{"compound": "CuHgBeAlTe₄", "space_group": "I-4", "system": "Hᵢ center", "method": "the study of a defect (r2SCAN, against HSE06's band edges)", "ΔEf of the defect at midgap under optimal growth conditions for its formation [eV]": 1.79}
{"compound": "CdSe2", "space_group": "P-421m", "system": "interstitial H", "method": "the study of a defect (r2SCAN+rVV10, against HSE06's band edges)", "ΔEf of the defect at midgap under optimal growth conditions for its formation [eV]": 1.39}
{"compound": "Sr4SnN4", "space_group": "P-1", "system": "Na on Sr's site", "method": "the study of a defect (r2SCAN, against HSE06's band edges)", "ΔEf of the defect at midgap under optimal growth conditions for its formation [eV]": 1.39}
{"compound": "CaSc₂TeO₇", "space_group": "Cmcm", "system": "Clᵢ center", "method": "the study of a defect (r2SCAN, against HSE06's band edges)", "ΔEf of the defect at midgap under optimal growth conditions for its formation [eV]": 4.42, "formation energy of interstitial Cl at mid-gap, referenced to elemental Cl [eV]": 3.22}
{"compound": "wurtz-stannite Li₂CdSiS₄", "system": "P_S center", "method": "the study of a defect (r2SCAN+rVV10, against HSE06's band edges)", "ΔEf of the defect at midgap under optimal growth conditions for its formation [eV]": 1.46}
{"compound": "Li₂Ca₂MgSn₂Te₆", "space_group": "R3m", "system": "Hᵢ center", "method": "the study of a defect (r2SCAN+rVV10, against HSE06's band edges)", "ΔEf of the defect at midgap under optimal growth conditions for its formation [eV]": 1.40}
{"compound": "Mg2C3", "space_group": "Pnnm", "system": "B on C's site", "method": "the study of a defect (r2SCAN+rVV10, against HSE06's band edges, with one trapped carrier's self-interaction removed)", "ΔEf of the defect at midgap under optimal growth conditions for its formation [eV]": 0.41}
{"compound": "K₃Ca₁₂Bi₄Se₃I₃Br₆", "space_group": "Pm-3n", "system": "Na_Ca center", "method": "the study of a defect (r2SCAN, against HSE06's band edges, with one trapped carrier's self-interaction removed)", "ΔEf of the defect at midgap under optimal growth conditions for its formation [eV]": 0.34}
{"compound": "Ca₃AlP₃", "space_group": "P6₃/m", "system": "substitutional vanadium on the aluminum site", "method": "the study of a defect (r2SCAN, against HSE06's band edges)", "ΔEf of the defect at midgap under optimal growth conditions for its formation [eV]": 2.22}
{"compound": "Tl2CaSe2", "space_group": "R-3m", "system": "interstitial H", "method": "the study of a defect (r2SCAN+rVV10, against HSE06's band edges)", "ΔEf of the defect at midgap under optimal growth conditions for its formation [eV]": 1.49}
{"compound": "Al₆AsP₅", "space_group": "Cm", "system": "Si_P center", "method": "the study of a defect (r2SCAN+rVV10, against HSE06's band edges)", "ΔEf of the defect at midgap under optimal growth conditions for its formation [eV]": 1.15}
{"compound": "Li₂Cu₂SiTe₃Se", "space_group": "Pnma", "system": "Hᵢ center", "method": "the study of a defect (r2SCAN, against HSE06's band edges)", "ΔEf of the defect at midgap under optimal growth conditions for its formation [eV]": 1.43}
{"compound": "germanium arsenide", "space_group": "C2/c", "system": "In_Ge center", "method": "the study of a defect (r2SCAN+rVV10, against HSE06's band edges)", "ΔEf of the defect at midgap under optimal growth conditions for its formation [eV]": 0.59}
{"compound": "BeIn₂S₄", "space_group": "I-4", "system": "Cd_In center", "method": "the study of a defect (r2SCAN+rVV10, against HSE06's band edges, with one trapped carrier's self-interaction removed)", "ΔEf of the defect at midgap under optimal growth conditions for its formation [eV]": 0.74}
{"compound": "AgAlI₄", "space_group": "P-42c", "system": "Te_I center", "method": "the study of a defect (r2SCAN+rVV10, against HSE06's band edges)", "ΔEf of the defect at midgap under optimal growth conditions for its formation [eV]": 0.94}
{"compound": "Sc3ZrRh4SbTe3", "space_group": "P-43m", "system": "interstitial H", "method": "the study of a defect (r2SCAN, against HSE06's band edges)", "ΔEf of the defect at midgap under optimal growth conditions for its formation [eV]": 1.77}
{"compound": "AgCu₂NbSe₄", "space_group": "P-42m", "system": "Hᵢ center", "method": "the study of a defect (r2SCAN, against HSE06's band edges)", "ΔEf of the defect at midgap under optimal growth conditions for its formation [eV]": 2.21}
{"compound": "Ag₃TaTe₄", "space_group": "P-43m", "system": "Hᵢ center", "method": "the study of a defect (r2SCAN, against HSE06's band edges)", "ΔEf of the defect at midgap under optimal growth conditions for its formation [eV]": 1.83}
{"compound": "Al5As3S3", "space_group": "Pmc21", "system": "Ge on As's site", "method": "the study of a defect (r2SCAN+rVV10, against HSE06's band edges, with one trapped carrier's self-interaction removed)", "ΔEf of the defect at midgap under optimal growth conditions for its formation [eV]": 0.77}
{"compound": "strontium scandate", "space_group": "Cmcm", "system": "Hᵢ center", "method": "the study of a defect (r2SCAN, against HSE06's band edges)", "ΔEf of the defect at midgap under optimal growth conditions for its formation [eV]": -0.04}
{"compound": "lutetium oxyorthosilicate", "space_group": "P2₁/c", "system": "Cuᵢ center", "method": "the study of a defect (r2SCAN, against HSE06's band edges)", "ΔEf of the defect at midgap under optimal growth conditions for its formation [eV]": 2.81, "formation energy of interstitial Cu at mid-gap, referenced to elemental Cu [eV]": 2.81}
{"compound": "Tl₃CdBr₂Cl₃", "space_group": "C2/m", "system": "S_Cl center", "method": "the study of a defect (r2SCAN+rVV10, against HSE06's band edges, with one trapped carrier's self-interaction removed)", "ΔEf of the defect at midgap under optimal growth conditions for its formation [eV]": -0.19}
{"compound": "Cu7GaAl6O14", "space_group": "R-3", "system": "N on O's site", "method": "the study of a defect (r2SCAN, against HSE06's band edges, with one trapped carrier's self-interaction removed)", "ΔEf of the defect at midgap under optimal growth conditions for its formation [eV]": 3.13}
{"compound": "BiW₂Se₄Br₃", "space_group": "P312", "system": "As_Se center", "method": "the study of a defect (r2SCAN+rVV10, against HSE06's band edges)", "ΔEf of the defect at midgap under optimal growth conditions for its formation [eV]": 0.42}
{"compound": "CdZnTe2", "space_group": "I-42d", "system": "Li on Zn's site", "method": "the study of a defect (r2SCAN, against HSE06's band edges)", "ΔEf of the defect at midgap under optimal growth conditions for its formation [eV]": 0.06}
{"compound": "AlTaN₂", "space_group": "P6₃/mmc", "system": "Hᵢ center", "method": "the study of a defect (r2SCAN, against HSE06's band edges)", "ΔEf of the defect at midgap under optimal growth conditions for its formation [eV]": 2.31}
{"compound": "PtGe2O6", "space_group": "P42/mnm", "system": "interstitial Cu", "method": "the study of a defect (r2SCAN, against HSE06's band edges)", "ΔEf of the defect at midgap under optimal growth conditions for its formation [eV]": 4.29, "formation energy of interstitial Cu at mid-gap, referenced to elemental Cu [eV]": 3.41}
{"compound": "orthorhombic lanthanum gallate", "system": "Mg_Ga center", "method": "the study of a defect (r2SCAN, against HSE06's band edges, with one trapped carrier's self-interaction removed)", "ΔEf of the defect at midgap under optimal growth conditions for its formation [eV]": -0.64}
{"compound": "CuBe₂AlTe₄", "space_group": "I-4", "system": "Hᵢ center", "method": "the study of a defect (r2SCAN+rVV10, against HSE06's band edges)", "ΔEf of the defect at midgap under optimal growth conditions for its formation [eV]": 1.49}
{"compound": "ZnAu₂SiTe₄", "space_group": "P-4", "system": "Hᵢ center", "method": "the study of a defect (r2SCAN, against HSE06's band edges)", "ΔEf of the defect at midgap under optimal growth conditions for its formation [eV]": 1.40}
{"compound": "Li2Cd13Sn2Te16", "space_group": "P-42m", "system": "interstitial H", "method": "the study of a defect (r2SCAN+rVV10, against HSE06's band edges)", "ΔEf of the defect at midgap under optimal growth conditions for its formation [eV]": 0.85}
{"compound": "AgAuSc₂O₄", "space_group": "P-6m2", "system": "N_O center", "method": "the study of a defect (r2SCAN, against HSE06's band edges, with one trapped carrier's self-interaction removed)", "ΔEf of the defect at midgap under optimal growth conditions for its formation [eV]": 4.31}